First-principles data

Task: estimate the DFT-HSE06 result for La2NiFeO6 (C2/m).
Answer: max abs(m) in Fe atomic spheres 3.77 μB and max abs(m) in Ni atomic spheres 1.48 μB

Task: estimate the DFT-r2SCAN result for Ti2NbRh (P4/mmm).
Answer: ρλ product along the least favorable axis 15.5 ×10⁻¹⁶ Ω m²

Task: estimate the DFT-r2SCAN result for Mo6GaSi (Pm-3).
Answer: E_f -0.26 eV/atom

Q: What does r2SCAN+U give for BiCu(PO4)2 (P2_1/m)?
A: The magnitude of the Cu spin magnetic moment with spin-orbit coupling is 0.74 μB.